Pd3Cu in P63/mmc by HSE06 -> density of states N(E) averaged over approximately E<sub>F</sub> ± 0.2 eV 0.678 states/eV per atom
TaO in R-3m by SCAN -> density of states N(E) averaged over approximately E<sub>F</sub> ± 0.2 eV 0.399 states/eV per atom, average band velocity magnitude at E<sub>F</sub> 8.225 10⁵ m/s